First-principles data

With r2SCAN molecular dynamics, we obtain for a recoiling Si atom in SiO2 (α-quartz structure, bonded to 4 O, 180-atom cell at 0 K, kicked along [0.5 0.5 -1 -0.51], 36° from pointing at a bonded neighbour, on a line that passes 0.7 Å from the O atom 3.4 Å ahead, one trajectory after a recoil of 42.8 eV) a final N$_{vac}$(O) of 0.00, a final N$_{vac}$(Si) of 1, a final N$_{int}$ + N$_{off}$-site + N$_{antisite}$ of 9, a number of same-species replacements of 0.00 and a final displacement of the primary knock-on atom of 3.3 Å.